{"formula": "Ba6PN2", "sg": "C2/m", "case": "(010) surface, 6.2 Å film", "xc": "TM", "remark": "doubtful: it includes the strain energy of another functional's geometry", "surface formation energy [J m-2]": 0.43}
{"formula": "Nb₈Ni intermetallic", "sg": "I4/mmm", "case": "(100) slab, 9.6 Å film", "xc": "r2SCAN meta-GGA", "surface formation energy [J m-2]": 2.62}
{"formula": "ZrAu₂Al₂ intermetallic", "sg": "P4/nmm", "case": "(100) slab, 8.1 Å film", "xc": "DFT-LDA", "remark": "doubtful: it includes the strain energy of another functional's geometry", "surface formation energy [J m-2]": 1.67}
{"formula": "Ca₂Pd₂Ag intermetallic", "sg": "Immm", "case": "(100) slab, 8.9 Å film", "xc": "HSE12s+SOC", "remark": "doubtful: it includes the strain energy of another functional's geometry", "surface formation energy [J m-2]": 0.85}
{"formula": "Zr₂Co₂Al intermetallic", "sg": "P4/mbm", "case": "(100) slab, 13.7 Å film", "xc": "r2SCAN+rVV10", "surface formation energy [J m-2]": 2.39}
{"formula": "Cd₃S₂Te", "sg": "Fdd2", "case": "(010) slab, 12.8 Å film", "xc": "PET-MAD-S 1.6 (machine-learned potential)", "surface formation energy [J m-2]": 0.32}
{"formula": "chromium cobalt phosphide CrCoP", "sg": "Pnma", "case": "(001) slab, 13.1 Å film", "xc": "r2SCAN meta-GGA", "remark": "doubtful", "surface formation energy [J m-2]": 2.08}
{"formula": "Zn4O3S", "sg": "I-42m", "case": "(100) surface, 9.6 Å film", "xc": "vdW-DF2", "remark": "doubtful: it includes the strain energy of another functional's geometry", "surface formation energy [J m-2]": 1.53}